Formula & System & Functional & Remark & Result \\
\hline
isolated neutral Au–Au atom pair & lowest electronic state found, relative to the separated-atom limit & scalar-relativistic CCSD(T) & not checked against measurements & two-body interaction energy at 0.45 Å separation 8158.7 eV; two-body interaction energy at 0.9 Å separation 580.9 eV; two-body interaction energy at 1 Å separation 362.6 eV; two-body interaction energy at 1.1 Å separation 233.0 eV; two-body interaction energy at 1.2 Å separation 151.0 eV; two-body interaction energy at 1.3 Å separation 98.41 eV \\
isolated neutral Tc–Cs atom pair & lowest electronic state found, relative to the separated-atom limit & scalar-relativistic r²SCAN & not checked against measurements & two-body interaction energy at 0.8 Å separation 657.6 eV; two-body interaction energy at 0.9 Å separation 418.6 eV; two-body interaction energy at 1 Å separation 272.9 eV \\
isolated neutral As–Xe atom pair & lowest electronic state found, relative to the separated-atom limit & scalar-relativistic LDA & not checked against measurements & two-body interaction energy at 0.7 Å separation 866.1 eV; two-body interaction energy at 0.8 Å separation 527.0 eV; two-body interaction energy at 0.9 Å separation 326.9 eV; two-body interaction energy at 1 Å separation 210.6 eV; two-body interaction energy at 1.1 Å separation 140.5 eV; two-body interaction energy at 1.2 Å separation 95.71 eV \\
an isolated pair of neutral Ne and Ni atoms & lowest electronic state found, relative to the separate atoms & scalar-relativistic Hartree-Fock & not checked against measurements & two-body interaction energy at 1 Å separation 45.13 eV; two-body interaction energy at 1.1 Å separation 28.28 eV; two-body interaction energy at 1.2 Å separation 18.16 eV; two-body interaction energy at 1.3 Å separation 11.47 eV; two-body interaction energy at 1.4 Å separation 7.351 eV; two-body interaction energy at 1.5 Å separation 4.874 eV \\